SrY₂InO in No. 123 | DFT-r2SCAN | mean Bader charge on strontium atoms: 1.20 e | mean Bader charge on yttrium atoms: 1.36 e | mean Bader charge on indium atoms: -2.34 e | mean Bader charge on oxygen atoms: -1.58 e